First-principles data

BaMnWO<sub>6</sub> (space group No. 149) (uniaxial [11-20] strain of +1%) was studied in HSE06, where its volume equals 14 Å³ per atom.

MnCo<sub>2</sub>Pd (space group No. 99) was studied in r²SCAN+rVV10, where its volume equals 13 Å³ per atom.